First-principles data

Q: What does PBEsol give for the band of the O-H stretch of hydrogen-bonded OH bonded to Si (the lower in wavenumber of 2 such; one mode per cell) at the reacting site after the step (O)2Hf(NEtMe)2* + H2O → (O)2Hf(NEtMe)(OH)* + HNEtMe (earlier: Hf(NEtMe)4 binds at O-H and loses NEtMe as HNEtMe, then the grafted group loses NEtMe as HNEtMe to another O-H) on amorphous SiO₂ with 4.1 OH/nm² (cell area 1.5 nm²) (remark: not checked against measurements; one small patch, and a learned potential made the glass; the product may have lower forms)?
A: The out-of-plane IR intensity per cell is 0.1 km/mol.